Computed values

## Pd6Sb2As [P-62m]
r²SCAN results
width of hyperbolic range: 0.00 eV
mean interband ε2 from 800 to 2500 nm: 26

## Ca4PtGa3 [Pmm2]
r²SCAN results
width of hyperbolic range: 0.00 eV
mean interband ε2 from 800 to 2500 nm: 29

## La2RhPd3Sn2 [P3m1]
r²SCAN results
width of hyperbolic range: 0.00 eV
mean interband ε2 from 800 to 2500 nm: 19

## Ca2MgCu2 [Immm]
r²SCAN results
width of hyperbolic range: 0.00 eV
mean interband ε2 from 800 to 2500 nm: 31

## LaPdPt2Si2 [P-3m1]
r²SCAN results
width of hyperbolic range: 0.57 eV
mean interband ε2 from 800 to 2500 nm: 27

## BaCd2F7 [I4/mmm]
r²SCAN results
width of hyperbolic range: 0.00 eV
mean interband ε2 from 800 to 2500 nm: 3.2

## Bi-II
r2SCAN+rVV10 results
width of hyperbolic range: 0.00 eV
mean interband ε2 from 800 to 2500 nm: 20

## ScPdAl2 [Cmcm]
r²SCAN results
width of hyperbolic range: 0.00 eV
mean interband ε2 from 800 to 2500 nm: 31